{"compound": "Zr2Ni8AgGa", "space_group": "R3m", "system": "under biaxial strain of -3% in the (0001) plane", "method": "PBE", "lattice constant a [Å]": 4.684, "lattice constant c [Å]": 24.21, "density [g/cm³]": 8.982, "mean distance to the nearest neighbour [Å]": 2.484, "shortest distance from Zr to its first shell of neighbours [Å]": 2.747, "longest distance from Zr to its first shell of neighbours [Å]": 2.981}
{"compound": "ScAgCdAl", "space_group": "F-43m", "method": "LDA", "density of states within about 0.2 eV of the Fermi level [states/eV per atom]": 0.369, "mean Fermi velocity [10⁵ m/s]": 6.422}